crystal & symmetry & case & method & result \\
\hline
orthorhombic strontium lead manganese oxide (Sr3PbMn4O10) & Pmn2_1 & - & r2SCAN+U & E_form -2.36 eV per atom \\
rhombohedral bismuth zinc cobalt sulfide (BiZn8Co15S32) & R-3m & - & r²SCAN & elastic shear modulus 56 GPa; modulus of elasticity in tension 143 GPa \\
tetragonal cadmium thioaluminate & I-42m & (1 0 3)-oriented surface & r2SCAN+rVV10 & surface energy per unit area 0.71 J m⁻² \\
orthorhombic Os3Ir intermetallic & Pmmn & (2 0 1)-oriented surface & r²SCAN & surface energy per unit area 3.49 J m⁻² \\
hexagonal barium niobium oxide (Ba4Nb2O9) & P6_3/m & - & r²SCAN & elastic shear modulus 33 GPa; modulus of elasticity in tension 88 GPa \\
Hg3InAs3Se9 & I222 & - & r2SCAN+rVV10 & net magnetic moment μ 0.00 μ_B/atom \\
hexagonal molybdenum sulfide selenide & P-6m2 & - & r²SCAN & density 5.65 g/cm³; decomposition energy ΔE_d (compound minus competing phases) 14 meV/atom; cohesive energy per atom 4.55 eV per atom \\
monoclinic FrSbS3 & P2_1 & - & r2SCAN+rVV10 & elastic shear modulus 9 GPa; modulus of elasticity in tension 23 GPa \\
trigonal bismuth diselenide & P-3m1 & (01-11)-oriented surface & r2SCAN+rVV10 & work function φ 5.01 eV \\
NaTaS2 & P63/mmc & - & r²SCAN & cell volume per atom 17.6 Å^3/atom \\
Sc2SnO & Pnma & - & r²SCAN & cell volume per atom 19.5 Å^3/atom \\
triclinic Sr7Ag7CuHg(AsO4)8 & P1 & - & r2SCANh & computed band gap 1.43 eV \\
orthorhombic manganese arsenide (MnAs2) & Pnnm & - & r²SCAN & E_form -0.28 eV per atom \\
FeGaSi & Pmmm & - & HSE & computed band gap 0.00 eV \\
weberite-type Ag2Te2O7 & - & (0 1 0)-oriented surface & r²SCAN & surface energy per unit area 0.84 J m⁻² \\
rhombohedral barium palladium boride (Ba3Pd7B2) & R-3m & - & r²SCAN & cell volume per atom 18.8 Å^3/atom \\